{"compound": "amorphous HfO2 with 6.7×10¹⁴ OH/cm²", "system": "reaction Hf(NMe2)4 → HfC8H24N4(H)* (in which the surface's O-H bond parts, with what it took from the surface in brackets; Hf(NMe2)4 = tetrakis(dimethylamido)hafnium) at a full inhibitor layer of 1-hexyne (bound by BuCCH + OH* → C6H9* + H2O; 5.0 per nm²), 1.19 nm² cell, gas at 10 Pa", "method": "transition-state theory on rev-vdW-DF2//r2SCAN+rVV10", "remark": "not checked against measurements; a higher saddle may lie on the way; an unconfirmed saddle; one patch of a glass that a learned potential made; the inhibitors move aside, over an unknown barrier; with estimated vibrations", "Arrhenius activation energy of the reaction from the adsorbed state (250 °C) [eV]": 3.00, "log10 of the rate constant of the reaction from the adsorbed state in s⁻¹ (250 °C)": -19.0, "log10 of the forward rate per site in s⁻¹, ignoring the reverse reaction (250 °C)": -30.2}